DFT results

We ran r²SCAN on ReFeO5 (P4/n) and found that its maximum local spin moment is 4.000 μB. When GeBiInSe4 (I-4m2) is calculated with PET-OMat-S (machine-learned potential), the min. optical phonon freq. at Γ (imag. as negative) is -111.7 cm^-1.